{"compound": "Gd3Y13O24", "space_group": "C2, No. 5", "method": "r2SCAN and HSE06", "remark": "signs depend on the cell's orientation", "piezoelectric stress coefficient (e14) [C/m²]": 0.00, "piezoelectric stress coefficient (e16) [C/m²]": -0.01, "piezoelectric stress coefficient (e21) [C/m²]": -0.02, "piezoelectric stress coefficient (e22) [C/m²]": -0.02, "piezoelectric stress coefficient (e23) [C/m²]": -0.01, "piezoelectric stress coefficient (e25) [C/m²]": 0.00}
{"compound": "TlNbOBr4", "space_group": "C2", "method": "r2SCAN+rVV10 and r2SCAN", "remark": "signs depend on the cell's orientation", "piezoelectric stress coefficient (e14) [C/m²]": -0.04, "piezoelectric stress coefficient (e16) [C/m²]": 0.04, "piezoelectric stress coefficient (e21) [C/m²]": 0.02, "piezoelectric stress coefficient (e22) [C/m²]": 1.34, "piezoelectric stress coefficient (e23) [C/m²]": 0.05, "piezoelectric stress coefficient (e25) [C/m²]": -0.01}